{"formula": "ScTh2SiN5", "sg": "Imma", "xc": "r2SCAN meta-GGA", "net spin moment [μB/atom]": 0.0}
{"formula": "Ti2NbAlB4", "sg": "Pmm2", "xc": "GGA-PBE", "net spin moment [μB/atom]": 0.0}
{"formula": "ErGa3", "sg": "Pm-3m", "xc": "GGA-PBE", "remark": "4f moments left out", "net spin moment [μB/atom]": 0.0}
{"formula": "LiPd2Cu", "sg": "P4/mmm", "xc": "r2SCAN meta-GGA", "net spin moment [μB/atom]": 0.0}
{"formula": "Mg6PdAl2", "sg": "P-62m", "xc": "GGA-PBE", "net spin moment [μB/atom]": 0.0}
{"formula": "CaCd2", "sg": "Imma", "xc": "r2SCAN meta-GGA", "net spin moment [μB/atom]": 0.0}
{"formula": "ordered GaSb0.5P0.5", "sg": "P-4m2", "xc": "HSE06 hybrid DFT", "net spin moment [μB/atom]": 0.0}
{"formula": "wurtzite SiC", "xc": "r2SCAN meta-GGA", "net spin moment [μB/atom]": 0.0}